First-principles data

Crystal	Case	Theory	Remark	Energy barrier to migrate 10 Å from the most stable site [eV]
an extra Al atom in amorphous Al3O3N	charge +1, mean over cells	HSE06 on r²SCAN geometries	not checked against measurements; a learned potential made the glass; charge or spin leaves the guest in some cells; an electronic state is unsure; a lower path may be missing	2.93
interstitial Na in amorphous TiSi2O6	charge q = +1, average of all cells	PBEsol on r²SCAN geometries	not checked against measurements; a learned potential made the glass	0.56
interstitial La in amorphous La2O3	charge q = +3, average of all cells	r²SCAN+rVV10 on r²SCAN geometries	not checked against measurements; a learned potential made the glass; a saddle is unconfirmed; may be too low, as a lower state was found; a lower path may be missing	5.68
an extra Na atom in amorphous Si2N2O	charge +1, mean over cells	r2SCAN	not checked against measurements; a learned potential made the glass; the guest binds to a flaw of the glass in some cells	2.44
interstitial metal impurity, Ru, in hydrogenated amorphous Si with 10 at.% H	charge q = +1, average of all cells	r²SCAN+rVV10 on r²SCAN geometries	not checked against measurements; a learned potential made the glass; a saddle is unconfirmed; a lower path may be missing; charge or spin leaves the guest in some cells	2.18
an extra Zn atom in amorphous SiOₓ with x = 1.5	charge 0, mean over cells	HSE06 on r²SCAN geometries	not checked against measurements; the glass is a bond-switching model	1.39
an extra Cu atom in hydrogenated amorphous silicon carbonitride (SiCN:H) with 39% H	charge 0, mean over cells	r²SCAN+rVV10 on r²SCAN geometries	not checked against measurements; the glass is a bond-switching model	1.53
interstitial Na in amorphous ZnSnO3	charge q = +1, average of all cells	PBEsol on r²SCAN geometries	not checked against measurements; a learned potential made the glass	1.85
an extra Ag atom in amorphous As2Se3	charge +1, mean over cells	r2SCAN	this method missed its lab check; a learned potential made the glass; the guest binds to a flaw of the glass in some cells	0.60
additional Na atom in carbon-doped oxide (SiCOH) with one methyl per Si atom	charge q = 0, average of all cells	r2SCAN	not checked against measurements; the glass is a bond-switching model; charge or spin leaves the guest in some cells	0.57
strontium interstitial in hydrogenated silicon nitride glass (SiN:H), 20 at.% hydrogen	charge q = 0, average of all cells	r2SCAN	not checked against measurements; the glass is a bond-switching model; a lower path may be missing; the guest binds to a flaw of the glass in some cells	3.64
interstitial Zn atom in amorphous hydrogenated silicon carbonitride, a-SiCN:H, containing 39 at.% H	charge q = 0, average of all cells	PBEsol on r²SCAN geometries	not checked against measurements; the glass is a bond-switching model	1.87
interstitially incorporated La in H-containing amorphous SiBCN (8% H)	charge q = +1, average of all cells	DD-PBE0 on r²SCAN geometries	not checked against measurements; the glass is a bond-switching model; the guest binds to a flaw of the glass in some cells; a lower path may be missing	3.45
single Cu interstitial in amorphous SiO2 containing one OH group for every six Si atoms	charge q = 0, average of all cells	PBEsol on r²SCAN geometries	not checked against measurements; the glass is a bond-switching model; a lower path may be missing	1.45
interstitial Na atom in amorphous hydrogenated silicon carbonitride, a-SiCN:H, containing 39 at.% H	charge q = 0, average of all cells	r2SCAN	not checked against measurements; the glass is a bond-switching model; charge or spin leaves the guest in some cells	0.89
interstitial Be in amorphous InGaZnO4	charge q = +2, average of all cells	HSE06 on r²SCAN geometries	not checked against measurements; a learned potential made the glass; a lower path may be missing	2.63
interstitially incorporated Al in H-containing amorphous SiOCN (11% H)	charge q = 0, average of all cells	r2SCAN	not checked against measurements; the glass is a bond-switching model; a lower path may be missing	2.91
an extra Li atom in amorphous Al2O3	charge +1, mean over cells	HSE06 on r²SCAN geometries	not checked against measurements; a learned potential made the glass	1.92
interstitial Mg in amorphous MgSiO3	charge q = +2, average of all cells	r²SCAN+rVV10 on r²SCAN geometries	not checked against measurements; a learned potential made the glass	2.31
interstitial Cu in amorphous La2O3	charge q = +1, average of all cells	PBEsol on r²SCAN geometries	not checked against measurements; a learned potential made the glass; a lower path may be missing	2.25
interstitial Li atom in amorphous hydrogenated silicon carbonitride, a-SiCN:H, containing 39 at.% H	charge q = 0, average of all cells	HSE06 on r²SCAN geometries	not checked against measurements; the glass is a bond-switching model; charge or spin leaves the guest in some cells	1.27
an extra Cu atom in amorphous SiOCN with 11% H	charge +1, mean over cells	DD-PBE0 on r²SCAN geometries	not checked against measurements; the glass is a bond-switching model	1.09
single Mo impurity atom in glassy SiOₓ with x = 1.5	charge q = 0, average of all cells	DD-PBE0 on r²SCAN geometries	not checked against measurements; the glass is a bond-switching model; an electronic state is unsure	4.20
single Cu impurity in carbon-doped silicon oxide (SiCOH) with 25% CH2 bridging	charge q = 0, average of all cells	HSE06 on r²SCAN geometries	not checked against measurements; the glass is a bond-switching model; a saddle is unconfirmed	0.88